Simulation summary

## BaMgO₂ (space group Cmcm, orthorhombic)
HSE06 results
HSE06 conduction-band complexity factor: 1.2
m_e* (HSE06, lightest direction): 0.31 m_0
effective mass m* of electrons along the axis of largest mass from the HSE06 hybrid functional: 1.16 m_0
min[E_CB2(k) − E_CB1(k)] for k near the CBM (HSE06): 1.37 eV
assured n-type complexity factor calculated with the HSE06 hybrid functional: 1.2
assured DOS mass m_d* for electrons from HSE06: 0.63 m_0

## GaPdTb (space group Pnma, orthorhombic)
r²SCAN results
remark: 4f levels left out
calculated band-gap energy: 0.00 eV